DFT results

At the HSE06-D3(BJ)//r2SCAN+rVV10 level, the etch reaction GaF3(s) + CH3OH(g) → GaF2(OCH3)(g) + HF(g) of bulk GaF3 (R-3c) (remark: only r2SCAN+rVV10 has a lab check's verdict) shows an overall reaction energy per atom removed of 2.73 eV.
According to r2SCAN+rVV10, a C atom (in CH3O3S, which has no bond to the surface; bonded to 3 H and S) of reacted MeSO3H (split into CH3O3S (with no bond to the surface) and H (on O)) on hydroxylated (0001) surface of α-Al$_2$O$_3$ with a bridging OH density of 15.3 nm⁻² (θ = 0.73 nm⁻²) (remark: other products may be lower) has a bonded C–H distance of 1.09 angstrom, a bonded C–S distance of 1.77 angstrom and a height relative to the topmost heavy atom of the surface before adsorption of 4.7 angstrom.
At the PW6B95-D3(BJ)//ωB97X-D3(BJ) level, the gas-phase addition CrO2Cl2 + CH3OH → CrO(CH3O)(OH)Cl2 (remark: not checked against measurements) shows an activation enthalpy ΔH‡ at 298 K for the singlet pathway from isolated reactants of 123.1 kJ/mol.
According to LAK, orthorhombic LiCaGe$_2$ (Pnma, orthorhombic) (r2SCAN-optimized geometry with lattice parameters b < a < c) has a ballistic conductance per unit area across the (111) plane of 0.318 ×10¹⁵ S/m².
At the rev-vdW-DF2 level, the reaction SiHOCH(CH2N(CH3)2)(CH3)* → SiOCH(CH2N(CH3)2)(CH3)* + H* on Ni/Si-terminated NiSi(111) (remark: the saddle has no imaginary mode on a rigid slab) shows a TS Si···H distance (bond cleavage) of 1.69 angstrom, a net adsorbate charge at the transition state from Bader analysis of -0.23 e and a ZPE correction to the forward barrier of -0.05 eV.
According to r2SCAN+rVV10, a surface N atom (bonded to 2 H and Al, and to B of the adsorbate; donating 3 H bonds to N; 0.2 Å above the adsorbate-free surface's top heavy atom) beside intact adsorbed BCl3 on AlN(0001) surface with 3/4 of the topmost Al atoms terminated by NH$_2$ and the remaining 1/4 by NH$_3$ (θ = 1.00 nm⁻²) (remark: the slab has an unscreened polarization field) has a shortest N–H bond of 1.03 angstrom, a longest N–H bond of 1.06 angstrom, a bonded N–Al distance of 2.09 angstrom, a N–B(ads) bond length of 1.60 angstrom and a shortest H···acceptor distance for H-bonds donated to N of 1.78 angstrom.
According to HSE06 on r2SCAN geometries, an In atom (bonded to 6 O; to 5 O without the defect; 3.71 Å from the defect) at an O vacancy (charge 0; the missing O was bonded to 3 In; nearest metals In at 1.7 Å, In at 1.8 Å, In at 2.8 Å, In at 3.3 Å and In at 3.7 Å) in amorphous In-Zn oxide (In:Zn = 2:1) (remark: such values missed their lab check, which had only other elements; a learned potential made the glass) has a quadrupole coupling constant C_Q of ¹¹⁵In of -231 MHz.
According to r2SCAN, interstitial Cl in α-Ga2O3 (R-3c) (remark: the guest may have taken a host atom's site) has a Bader charge on Cl for defect charge state q = -1 of -0.65 e.
According to r2SCAN+rVV10, one HF molecule in amorphous Si$_{28}$B$_{24}$N$_{54}$C$_8$H$_{10}$ cell representing SiBCN with 8 at.% H (static geometry at the minimum-energy site of one simulation cell, centre 2.08 Å from the closest atom of the guest-free glass, closest contact H···N = 1.63 Å) (remark: the glass is a bond-switching model; for the intact gas, which may also react with the glass) has an atoms-in-molecules (AIM) net molecular charge of -0.09 e, a guest molecule bond length of 0.985 angstrom, a maximum host-atom displacement of 0.26 angstrom and a glass strain energy of 0.10 eV.
According to r2SCAN molecular dynamics, the recoil ejection of O from the surface of (101) surface of α-cristobalite (SiO$_2$) with 4.9 F nm⁻² (kick 50° from the outward normal at a random open azimuth to the O atom, which has 2 O-Si bonds to the surface and lies 1.42 Å below the highest atom, 1.63 nm² cell at 0 K) (remark: not checked against measurements; it probably has to squeeze past another atom; from the kinematics of one elastic head-on hit from behind, so not a sputtering threshold) has an incident He ion energy E$_i$ at which T$_{max}$ reaches the recoil threshold of 21.4 eV, an incident Ne ion energy E$_i$ at which T$_{max}$ reaches the recoil threshold of 13.9 eV, an incident Ar ion energy E$_i$ at which T$_{max}$ reaches the recoil threshold of 16.8 eV, an incident Kr ion energy E$_i$ at which T$_{max}$ reaches the recoil threshold of 25.4 eV, an incident Xe ion energy E$_i$ at which T$_{max}$ reaches the recoil threshold of 35.3 eV and a minimum electron kinetic energy needed to reach the recoil threshold of 91.6 keV.
According to HSE06 on r2SCAN geometries, SnO2 (P42/mnm) with Sb on 6.25% of the Sn sites (1.7×10²¹ cm⁻³) (periodic array of neutral dopants, at the undoped r2SCAN lattice, no spin-orbit coupling) (remark: not checked against measurements) has a rigid-band E$_F$ − E$_{CBM}$ of the pure host at equal electron concentration of 1.620 eV and a rigid-band density of states at the Fermi level of the undoped host at the same electron concentration of 2.1e+21 per eV per cm³.
According to PBE0-D3(BJ)/SMD//B3LYP-D4, the aqueous cleavage of the Si-O bond of Si(OH)F2-OSiH3 (a cluster model of SiO2) by HF (3 further explicit waters, etchant at 1 mol/L, an alternative to the lowest path found, associative path) (remark: this method missed its lab check) has a ΔG‡ at 25 °C (maximum rise in G from the reactants or any prior minimum) of 38.0 kJ/mol.
At the HSE06 ΔSCF on r2SCAN geometries level, a hydrogen–vacancy defect pair (H$_{\mathrm{i}}$–Vac$_{\mathrm{Zr}}$) in baddeleyite (ZrO$_2$) (charge -3, atom: Zr with 7 O at 1.95 to 2.38 Å, 3.0 Å from the defect) (remark: such values missed their lab check, which had only other elements) shows a Zr 3d core-level binding energy shift from the defect-free crystal of -0.88 eV.
At the optB88-vdW//rev-vdW-DF2 level, the reaction TiF2* → TiF* + F* on Al-terminated γ-TiAl(110) (remark: this method puts whole depositions too far uphill) shows an energy of reaction with all species adsorbed separately of 0.85 eV.
At the HSE06 on r2SCAN geometries level, a Ga atom (bonded to 4 O; 2.66 Å from the defect) at an O vacancy (charge +2; the missing O was bonded to 1 Ga and 3 Zn; nearest metals Zn at 2.3 Å, Zn at 2.4 Å, Ga at 2.7 Å, Zn at 2.7 Å and Zn at 3.2 Å) in a-Ga-Zn-O (cation ratio Ga:Zn = 1:5) (remark: such values missed their lab check; a learned potential made the glass) shows a NQCC C_Q for Ga-71 of 23.1 MHz.
According to r2SCAN+rVV10, XeF$_2$ on mono-H-terminated Si(100)-(2×1), both dimer atoms carrying one H each (coverage 0.85 per nm², reacted: split into Xe (unbound) and 2 × F (on Si), 2 Xe-F bonds opened) (remark: not checked against measurements; other products may be lower) has a reactive adsorption energy from the gas (negative if exothermic) of -6.60 eV.
According to ωB97M-V//r2SCAN+rVV10 with a CCSD(T) cluster correction, the reaction C2H5* → H* + C2H4(g) (β-hydride elimination; the group's β H atom goes to the Si atom that bore the alkyl) at two neighbouring atoms of a step's edge (Si-C2H5 and Si-H) on H-precovered 4H-SiC(000-1) surface with bilayer steps, bare only where the reaction needs open sites (cell cross-section 2.62 nm² parallel to the surface) (remark: not checked against measurements) has a reaction energy to the separated products of 1.16 eV, a ΔE(ads. products), pre-desorption reaction energy of 0.99 eV and an energy required to desorb the gaseous product of 0.17 eV.
At the HSE06 on r2SCAN geometries level, a Ga atom (bonded to 5 O at 1.85 to 1.97 Å) in non-crystalline In–Ga–Zn oxide with [In]:[Ga]:[Zn] = 2:3:1 (quenched sample no. 2, free of defects) (remark: such values missed their lab check; a learned potential made the glass; the sign means little, as η is near 1) shows a NQCC C_Q for Ga-71 of 9.1 MHz.
At the rev-vdW-DF2 level, solid Sn(tBu)2(C5H4NSe)2 (C5H4NSe has SMILES [Se-]c1ccccn1) (molecular crystal, space group C2, 1 formula unit per primitive cell) (remark: this method missed its lab check on differences between like compounds; probably too high, as the crystal has no thermal expansion or disorder) shows a ΔS$_{subl}$ (T = 298 K, P = 1 bar) of 229 J/(mol K).
At the HSE06 on r2SCAN geometries level, an O atom (neighbours Ga at 1.82 Å (which has 4 O), Ga at 1.84 Å (3 O), Zn at 2.03 Å (4 O); 3.14 Å from the defect) at an O vacancy holding one H (charge 0; as H on metal; the missing O was bonded to 3 Ga; nearest metals Ga at 1.6 Å, Ga at 1.9 Å, Ga at 2.1 Å, Ga at 3.6 Å and Ga at 3.6 Å) in a-Ga-Zn-O (cation ratio Ga:Zn = 2:1) (remark: not checked against measurements; a learned potential made the glass; this form is never the stable one in HSE06) shows a one-third of the trace of the ¹⁷O hyperfine tensor of -27.5 MHz, a ¹⁷O hyperfine tensor eigenvalue closest to zero of -17.8 MHz, an oxygen-17 principal hyperfine parameter A of intermediate magnitude of -18.3 MHz and a principal value of A(¹⁷O) with the largest magnitude of -46.4 MHz.
According to r2SCAN ΔSCF, an O atom (neighbours In at 2.00 Å (which has 6 O), In at 2.10 Å (6 O), In at 2.10 Å (5 O); 3.4 Å from the defect) at an O vacancy (charge 0; the missing O was bonded to 2 In and 2 Zn; nearest metals Zn at 1.6 Å, In at 1.7 Å, In at 2.4 Å, Zn at 2.4 Å and Zn at 3.7 Å) in non-crystalline In–Ga–Zn oxide with [In]:[Ga]:[Zn] = 2:1:3 (remark: not checked against measurements; a learned potential made the glass) has a ΔE$_B$(O 1s) with respect to the pristine-film O average of -0.59 eV.
According to r2SCAN+rVV10, a Cl atom (in Cl3OW; bonded to W) of reacted WOCl4 (split into Cl3OW (on O and Ru) and Cl (on Ru)) on Ru(0001), with a quarter layer of O in hcp hollows (2×2) (coverage 0.99 per nm²) (remark: other products may be lower) has a bonded Cl–W distance of 2.30 angstrom and a height relative to the topmost heavy atom of the surface before adsorption of 3.2 angstrom.
According to rev-vdW-DF2//r2SCAN+rVV10, the reaction HCl(g) → Cl(surface) + 1/2 H2(g) on clean Al(100) surface after uptake of 18.9 Cl atoms/nm² (simulation cell with a 1.27 nm² cross-section parallel to the surface) (remark: r2SCAN+rVV10 missed its lab check; a rebuilt layer, which a real surface needn't reach) has an average reaction energy from zero to this coverage of -1.25 eV.
At the DD-r2SCAN level, a rhodium substitutional on hafnium (Rh$_{\mathrm{Hf}}$) in monoclinic HfO$_2$ (P2$_1$/c, monoclinic) (spin magnetic moments of 1 and 0 μB in charge states -2 and -3, respectively, metastable in charge state -3) shows an ε(2-/3-) − E$_v$ of 5.39 eV and an E$_c$ − ε(2-/3-) of 1.19 eV.